A two-dimensional crystal of In₄Se₃S (space group Pm) (1 layer) was studied in HSE06+D3, where its cleaving energy equals 0.2 J/m^2.

Within rev-vdW-DF2, a two-dimensional crystal of GeBi₂Se₄ (space group R3m) (1 layer) is found to have a cleaving energy of 0.4 J/m^2.

A sheet of GaSBr (space group Pmn21) (2 layers) was studied in HSE06+D3, where its cleaving energy equals 0.2 J/m^2.

Within rVV10, a two-dimensional crystal of InSbSe (space group Pm) (2 layers) is found to have a cleaving energy of 0.4 J/m^2.

A two-dimensional crystal of ZrSn₃Se₈ (space group P2/m) (1 layer) was studied in rVV10, where its cleaving energy equals 0.4 J/m^2.

Within rVV10, a two-dimensional crystal of Hf₃PtSe₈ (space group C2/m) (2 layers) is found to have a cleaving energy of 0.4 J/m^2.

A sheet of InGaSe3 (space group Cmc21) (1 layer) was studied in r²SCAN+D3(BJ), where its cleaving energy equals 0.3 J/m^2.

A two-dimensional crystal of VPt₄S₃Se₇ (space group Cm) (1 layer) was studied in rVV10, where its cleaving energy equals 0.5 J/m^2.

Within r²SCAN+D3(BJ)-ATM+SOC, a two-dimensional crystal of CaMgSbI (space group R3̄m) (2 layers) is found to have a cleaving energy of 0.2 J/m^2.

A two-dimensional crystal of W₂SeTe₃ (space group P2/m) (4 layers) was studied in rVV10, where its cleaving energy equals 0.5 J/m^2.

A two-dimensional crystal of CaTlTeI (space group R3m) (2 layers) was studied in SCAN+rVV10, where its cleaving energy equals 0.4 J/m^2.

A sheet of ReSeTe (space group P-1) (2 layers) was studied in r²SCAN+D3(BJ), where its cleaving energy equals 0.4 J/m^2.

Within HSE06+D3, a two-dimensional crystal of Zr₂SSe₃ (space group Pmn2₁) (2 layers) is found to have a cleaving energy of 0.2 J/m^2.

A two-dimensional crystal of HfTi₂Te₆ (space group P3̄1m) (2 layers) was studied in r²SCAN+D3(BJ), where its cleaving energy equals 0.4 J/m^2.

Within PET-MAD-S 1.6+D3(BJ) (machine-learned potential), a two-dimensional crystal of LiScI₄ (space group C2/m) (1 layer) is found to have a cleaving energy of 0.2 J/m^2.

A two-dimensional crystal of Nb₃TeCl₇ (space group P3̄m1) (1 layer) was studied in r²SCAN+D3(BJ), where its cleaving energy equals 0.3 J/m^2.